antipolar orthorhombic HfO<sub>2</sub> (Pbca) with 3.12% N substitution on the anion sublattice and 1.56% compensating vacancies on the O sublattice, variable-cell relaxation to zero stress, Hf<sub>32</sub>O<sub>61</sub>N<sub>2</sub> supercell | r2SCAN+rVV10 | mean q<sub>B</sub>(Hf): 2.71 e | mean q<sub>B</sub>(O): -1.37 e | mean q<sub>B</sub>(N): -1.73 e
amorphous In-Ga-Zn oxide (In:Ga:Zn = 1:3:2), O atom (bonded to 1 In, 1 Ga and 2 Zn; to 1 In, 1 Ga and 1 Zn without the defect; 2.87 Å from the defect) at an O vacancy holding two H (charge 0; as two H on metals; the missing O was bonded to 2 In, 1 Ga and 1 Zn; nearest metals In at 1.6 Å, Ga at 1.8 Å, Zn at 2.7 Å, In at 3.3 Å and Ga at 3.8 Å) | LAK on r2SCAN geometries (remark: such values missed their lab check; a learned potential made the glass; the structure isn't a minimum in HSE06; includes a lasting rearrangement of the glass) | nuclear quadrupole coupling constant C_Q of ¹⁷O: 3.47 MHz